Calculated properties

- interstitial H near the a-SiO2/a-InGaZnO4 interface in structure model 2, 0.4 Å into the amorphous SiO2 from interface 2, bonded to 1 O at charge +1, bonded to 1 Zn at charge -1: TASK (remark: one site in one model; its depth differs with its charge; the same calculation in HSE06 missed its lab check) E(+1/-1) − EV, with EV of amorphous InGaZnO4 2.44 eV
- near-interfacial H_i defect in an a-Al2O3/a-InGaZnO4 stack, 4.5 Å into the amorphous InGaZnO4 from interface 1, bonded to 1 O at charge +1, bonded to 1 Ga at charge -1: r2SCAN meta-GGA (remark: one site in one model; one charge is only metastable; the H stays a proton, with its electrons on the stack's own atoms; its depth differs with its charge; the same calculation in HSE06 missed its lab check) E(+1/0) − EV, with EV of amorphous InGaZnO4 4.45 eV